First-principles data

compound & symmetry & functional & length of lattice vector a [angstrom] & unit-cell edge length c [angstrom] & mass density [g/cm3] & average nearest-neighbour interatomic distance [angstrom] & avg. distance from Ga to its 12 NNs [angstrom] \\
\hline
TaCo6Ga & P4/mmm & PBEsol & 3.598 & 6.993 & 11.08 & 2.487 & 2.494 \\